LAK on r2SCAN geometries run on low-density a-InGaZnO4 (ρ = 5.53 g/cm³), Zn atom (bonded to 4 O; 3.42 Å from the defect) at an O vacancy holding one H (charge -1; as H on metal; the missing O was bonded to 1 Ga and 2 Zn; nearest metals Ga at 1.6 Å, Zn at 2.4 Å, Zn at 2.8 Å, Zn at 3.3 Å and Ga at 3.3 Å) (remark: such values missed their lab check; a learned potential made the glass; metals trap two of the electrons, and in HSE06 such forms are almost never as stable as charge +1) finished: quadrupole coupling C_Q of ⁶⁷Zn = 29.5 MHz
rev-vdW-DF2//r2SCAN+rVV10 run on OH-terminated amorphous SiO2 (4.1 OH nm⁻²), tricarbonyl(1,3-cyclohexadiene)ruthenium adsorbed on a full inhibitor layer of bis(dimethylamino)dimethylsilane (bound by SiMe2(NMe2)2 + H* → SiC4H12N* + C2H7N; 2.1 per nm²), 1.45 nm² cell (remark: not checked against measurements; one patch of a glass that a learned potential made; the slab has a lower form) finished: molecular adsorption energy (negative if bound) = -0.68 eV